formula, space group, functional, bulk elastic modulus [GPa]
Cu5La, No. 216, PET-OMat-S (machine-learned potential), 94
Pb2Pt2Al4CaSr, No. 38, HISS, 75